TiCu7Al5 in C2, #5, neutral vacancy on the Cu sublattice (V(Cu)) (site 3 of 3), supercell of 26 atoms by PBEsol → DOS near E_F (about ±0.4 eV) 0.407 states/eV per atom
SrAu2AgZn2 in P-3m1, #164, neutral Au-on-Ag antisite (Au(Ag)), supercell of 36 atoms by r2SCAN (remark: doubtful) → DOS near E_F (about ±0.4 eV) 0.386 states/eV per atom
Pd2Ni12Ge7 in P-6, #174, neutral vacancy on the Pd sublattice (V(Pd)) (site 1 of 2), supercell of 42 atoms by r²SCAN+rVV10 → DOS near E_F (about ±0.4 eV) 0.428 states/eV per atom
Ca2IrCuN in P4/mmm, #123, neutral B at an interstitial site (B(i)), supercell of 30 atoms by HSE06 → DOS near E_F (about ±0.4 eV) 0.264 states/eV per atom
TaW2MoSi8 in C2/m, #12 by PBEsol → DOS near E_F (about ±0.4 eV) 0.213 states/eV per atom
Ti8PdNi3 in P4/mmm by r2SCAN → DOS near E_F (about ±0.4 eV) 0.789 states/eV per atom
NaCl-type ScS by vdW-DF3-opt1 → DOS near E_F (about ±0.4 eV) 0.546 states/eV per atom
CoSi4 in P3121, Fe substituting for Co, 1 in 6 by r2SCAN → DOS near E_F (about ±0.4 eV) 0.207 states/eV per atom